First-principles data

* a 3-atom Ru cluster on bare MgO(100), unreacted with the surface: PBEsol (remark: the same calculation in r2SCAN+rVV10 missed its lab check; its magnetic state differs between methods) energy of the heaped or upright form less the flat-lying form -0.38 eV
* Mn_6 cluster on α-cristobalite SiO2(101) with 4.9 single silanols per nm², unreacted with the surface: r2SCAN+rVV10 (remark: this method missed its lab check; may include a change of the surface itself; a much lower form may have been missed; rests on an intact structure that is metastable against reacting with the surface; the flat form may be barely stable, or a saddle; its magnetic state differs between methods; the flat form isn't level) energy of the heaped or upright form less the flat-lying form -2.60 eV
* 3-atom In cluster on the bare AlN(10-10) surface, unreacted with the surface: r2SCAN+rVV10 (remark: this method missed its lab check) energy of the heaped or upright form less the flat-lying form 1.04 eV
* Sb_2 on Si(111) terminated with 1 ML CH3, counted as one CH3 per top Si atom, unreacted with the surface: r2SCAN+rVV10 (remark: this method missed its lab check) energy of the heaped or upright form less the flat-lying form 0.07 eV
* 2-atom Cu cluster on bare Si0.5Ge0.5(100), with buckled dimers (p(2×2)), unreacted with the surface: rev-vdW-DF2 (remark: the same calculation in r2SCAN+rVV10 missed its lab check; an atom lies within the surface) energy of the heaped or upright form less the flat-lying form 0.11 eV
* 6-atom Sb cluster on the bare GaN(10-10) surface, unreacted with the surface: PBEsol (remark: the same calculation in r2SCAN+rVV10 missed its lab check; a larger cell may hold a lower, longer shape; the flat form isn't level) energy of the heaped or upright form less the flat-lying form -0.58 eV
* Pt6/Cu(111), unreacted with the surface: r2SCAN+rVV10 (remark: this method missed its lab check; a larger cell may hold a lower, longer shape) energy of the heaped or upright form less the flat-lying form 1.44 eV
* 6-atom Cu cluster on TiN(111), with a full layer of O in the places of the next N, and H on one O in three, unreacted with the surface: RPBE (remark: the same calculation in r2SCAN+rVV10 missed its lab check; rests on an intact structure that is metastable against reacting with the surface; an idealized termination; the flat form isn't level) energy of the heaped or upright form less the flat-lying form -0.49 eV
* supported Ni_2 cluster on θ-TaN(0001) terminated by a complete NH layer at the next N positions, unreacted with the surface: RPBE (remark: the same calculation in r2SCAN+rVV10 missed its lab check; rests on an intact structure that is metastable against reacting with the surface; an idealized termination) energy of the heaped or upright form less the flat-lying form -0.56 eV
* a 6-atom W cluster on Ta(110), unreacted with the surface: RPBE (remark: the same calculation in r2SCAN+rVV10 missed its lab check) energy of the heaped or upright form less the flat-lying form 1.69 eV
* Ag5 cluster on freestanding monolayer MoS2 with one in 16 top S atoms missing, unreacted with the surface: rev-vdW-DF2 (remark: the same calculation in r2SCAN+rVV10 missed its lab check; the flat form isn't level) energy of the heaped or upright form less the flat-lying form -0.51 eV
* 4-atom Rh cluster on the bare RuAl(110) surface, unreacted with the surface: RPBE (remark: the same calculation in r2SCAN+rVV10 missed its lab check; a larger cell may hold a lower, longer shape) energy of the heaped or upright form less the flat-lying form 1.29 eV
* cluster of 4 tungsten atoms on the (0001) face of α-Al2O3 fluorinated with 15.3 bridging fluorine atoms per square nanometer, unreacted with the surface: PBEsol (remark: the same calculation in r2SCAN+rVV10 missed its lab check; the flat form isn't level) energy of the heaped or upright form less the flat-lying form -0.17 eV
* 3-atom Al cluster on the bare m-HfO2(-111) surface, unreacted with the surface: PBEsol (remark: the same calculation in r2SCAN+rVV10 missed its lab check) energy of the heaped or upright form less the flat-lying form 0.28 eV
* Rh_6 on clean rutile TiO2(110), unreacted with the surface: HSE06+D3(BJ)//r2SCAN+rVV10 (remark: the same calculation in r2SCAN+rVV10 missed its lab check; the program warned about an electronic state; depends on the slab's thickness) energy of the heaped or upright form less the flat-lying form -0.44 eV
* monolayer WSe2 with an adsorbed Ir_6 cluster, unreacted with the surface: HSE06+D3(BJ)//r2SCAN+rVV10 (remark: the same calculation in r2SCAN+rVV10 missed its lab check) energy of the heaped or upright form less the flat-lying form -1.53 eV